DFT results

W2MoS4Se2 (space group Cm), freestanding sheet, 1 ML / r2SCAN+D3(BJ) / ionisation energy: 5.75 eV